Si(100)-(2×1), with one H on each dimer atom, then modified (added HCl: 2.5 per nm²), recoil ejection of SiHCl from the surface, kick along the outward normal to the group SiHCl as a whole, which has 2 Si-Si bonds to the surface and whose Si lies 3.12 Å below the highest atom, 1.18 nm² cell at 0 K, one trajectory after a recoil of 7.115 eV | r²SCAN molecular dynamics | z(191.17 fs) − z(0) for SiHCl 3.51 Å